1. monoclinic SrGeAs₂O₈ [C2/m, monoclinic]: N12-SX calculated bandgap 5.2 eV
2. tetragonal AlBN₂ [P-4m2, tetragonal]: rSCAN calculated bandgap 3.2 eV